Calculated properties

[RPBE//r2SCAN+rVV10] α-cristobalite SiO2(101) surface with a single-silanol density of 4.9 nm⁻², reaction O-SiMe2(NMe2)* + N2O → O-SiMe(NMe2)(OMe)* + N2 (oxidant's insertion; following O-H* + SiMe2(NMe2)2 → O-SiMe2(NMe2)* + HNMe2; the grafted Si is bonded to one O of the surface), 1.63 nm² cell (remark: not checked against measurements): activation barrier (from the adsorbed state) = 2.80 eV, transition-state energy (relative to the separated reactants) = 2.91 eV, reverse barrier (from the adsorbed products) = 5.30 eV, overall barrier (largest rise from any state to a later one, desorption included) = 2.91 eV